At the GGA-PBEsol level, Ta7Nb12N20 (space group P-6m2) shows a formation energy of -1.28 eV per atom.
At the HSE level, tetragonal Ba3In2O6 (space group I4/mmm) shows a formation energy of -2.20 eV per atom.
According to r²SCAN, trigonal Gd6O(CO3)6(OH)4 (space group P3) has a formation energy of -2.36 eV per atom.
At the r²SCAN+rVV10 level, orthorhombic K5SbH3I (space group Pmc2_1) shows a formation energy of -0.64 eV per atom.
At the r²SCAN+rVV10 level, tetragonal Nb5Hg2Te2 (space group I4/mmm) shows a formation energy of -0.21 eV per atom.
According to r²SCAN, orthorhombic BaLaY4O8 (space group Amm2) has a formation energy of -3.56 eV per atom.
At the r²SCAN level, cubic Ti4Co7Si6 (space group Im-3m) shows a formation energy of -0.66 eV per atom.
At the r²SCAN level, BaSc2O (space group P-4m2) shows a formation energy of -1.52 eV per atom.
According to r²SCAN+rVV10, tetragonal Ac2C2N (space group P4/nmm) has a formation energy of -0.61 eV per atom.
According to r²SCAN+U, monoclinic Ti3W2O10 (space group P2_1/c) has a formation energy of -2.76 eV per atom.
According to r²SCAN, trigonal KLa5Zn2Ge2O6 (space group P-3m1) has a formation energy of -2.39 eV per atom.
At the r²SCAN level, RbGaF3 (space group P4/nmm) shows a formation energy of -2.74 eV per atom.